First-principles data

## amorphous InGaZnO4 (cooled at 270 K/ps), O atom (bonded to 3 In at 2.07 to 2.10 Å), defect-free, quenched sample 5
HSE06 on r²SCAN geometries results
remark: such values missed their lab check; a learned potential made the glass
quadrupole coupling C_Q of ¹⁷O: 5.06 MHz